HSE06 gives Ba3SrRh4Co4Sn8 (I4mm) a cell volume per atom of 22 A^3/atom.
r²SCAN predicts that monoclinic AlNa2BS4 (C2, No. 5) has a cell volume per atom of 19 A^3/atom.
r2SCANh gives tetragonal Ga2AgNaSe4 (I-4, No. 82) a cell volume per atom of 26 A^3/atom.
PBEsol gives tetragonal HgCd2PbSe4 (I-42m, No. 121) a cell volume per atom of 31 A^3/atom.
MACE-MPA-0 (machine-learned potential) predicts that rhombohedral TiInK2Cl6 (R-3, No. 148) has a cell volume per atom of 31 A^3/atom.
r²SCAN gives cubic PtAl2In6O8 (Fm-3m, No. 225) a cell volume per atom of 14 A^3/atom.
r²SCAN gives monoclinic V2KBr3Cl3 (Cm, No. 8) a cell volume per atom of 29 A^3/atom.
PBEsol predicts that tetragonal Ni3CoY2Ge4 (P-4m2, No. 115) has a cell volume per atom of 15 A^3/atom.
r²SCAN predicts that trigonal Pt2MgSrSi2 (P-3m1, No. 164) has a cell volume per atom of 19 A^3/atom.
MACE-MPA-0 (machine-learned potential) gives monoclinic ordered CsRhSe0.5S1.5 (Cm, No. 8) a cell volume per atom of 24 A^3/atom.
PBEsol predicts that rhombohedral GaNiPdBa (R3m, No. 160) has a cell volume per atom of 22 A^3/atom.
r²SCAN predicts that orthorhombic BiBa4I5 (Immm, No. 71) has a cell volume per atom of 50 A^3/atom.
PET-MAD-S 1.6 (machine-learned potential) gives triclinic ordered Al1.75Ga0.25NP (P1, No. 1) a cell volume per atom of 15 A^3/atom.
PBEsol gives CdN6 (C2) a cell volume per atom of 15 A^3/atom.
r²SCAN gives monoclinic ordered Mg0.5Cd0.5Zn2P2 (C2/m, No. 12) a cell volume per atom of 18 A^3/atom.
r²SCAN predicts that monoclinic Au5Fe (C2/m, No. 12) has a cell volume per atom of 17 A^3/atom.
PBEsol predicts that triclinic ordered BeSi0.5Ge0.5P0.5Sb0.5As (P1, No. 1) has a cell volume per atom of 20 A^3/atom.
rev-vdW-DF2 predicts that monoclinic In2PdLa2 (C2/m, No. 12) has a cell volume per atom of 29 A^3/atom.
MACE-MPA-0 (machine-learned potential) gives rhombohedral ordered CdS0.8Se0.2 (R-3m, No. 166) a cell volume per atom of 21 A^3/atom.
BEEF-vdW gives MgZr3Pt2PdAl2 (Amm2) a cell volume per atom of 18 A^3/atom.
PET-OMat-S (machine-learned potential) predicts that hexagonal GaZnMg (P-6m2, No. 187) has a cell volume per atom of 18 A^3/atom.
PBEsol predicts that Cu6SbAsSe8 (Amm2) has a cell volume per atom of 22 A^3/atom.
EAM (force field) gives monoclinic Al4PtNi7 (Pm, No. 6) (remark: doubtful: it relaxed to a cell whose proportions differ from the given one's by over 8%) a cell volume per atom of 13 A^3/atom.
PBEsol gives cubic Cu4IrCo3Hf4Sc4 (P-43m, No. 215) a cell volume per atom of 16 A^3/atom.